Simulation summary

1. baddeleyite-type HfO2, complex formed by lutetium replacing hafnium and carbon replacing oxygen, charge +3, at a 3-fold site of O, C1 symmetry, atom: the defect's C, with 2 O and 2 Hf as neighbours: r²SCAN (remark: the structure may be metastable in r2SCAN) single-atom spring constant k_max along the stiffest direction with all other atoms clamped 50.6 eV/Å², self-force constant along the middle principal axis with the rest of the lattice frozen 41.7 eV/Å², minimum principal value of the onsite force-constant tensor Φii (all other atoms clamped) 11.8 eV/Å²
2. 4H-SiC (P63mc), C on Si's site next to interstitial H, 4H polytype, charge 0, Cs symmetry, atom: the defect's C, with 3 C and 1 H as neighbours: r²SCAN single-atom spring constant k_max along the stiffest direction with all other atoms clamped 26.4 eV/Å², self-force constant along the middle principal axis with the rest of the lattice frozen 26.0 eV/Å², minimum principal value of the onsite force-constant tensor Φii (all other atoms clamped) 11.4 eV/Å²
3. diamond cubic Si, complex formed by an interstitial fluorine atom and a substitutional carbon atom, charge +1, C1 but nearly Cs symmetry, atom: the defect's C, with 4 Si as neighbours: r²SCAN single-atom spring constant k_max along the stiffest direction with all other atoms clamped 17.0 eV/Å², self-force constant along the middle principal axis with the rest of the lattice frozen 14.1 eV/Å², minimum principal value of the onsite force-constant tensor Φii (all other atoms clamped) 12.2 eV/Å²